Simulation summary

vacuum-separated HfO2 (111) slab containing 8 cation planes and constructed from the non-centrosymmetric orthorhombic structure (space group Pca2_1), polar axis c, in-plane lattice relaxed, with areas as cut, bare by r2SCAN+rVV10 (remark: the same calculation in HSE06 missed its lab check; the k-mesh can miss a band edge) => bulk-referenced ionization potential of the positively polarized surface 5.47 eV, IE from the bulk valence band edge (P⁻ face) 9.30 eV
a free-standing (001) film of 6 cation layers cut from monoclinic (P21/c) ZrO2, with 1 × (O replaced by NH) on each face per 27 Å² cell by HSE06 on r2SCAN+rVV10 geometries (remark: this method missed its lab check; sensitive to the arrangement of H; the k-mesh can miss a band edge) => ionization energy from the bulk VBM averaged over both surfaces 7.36 eV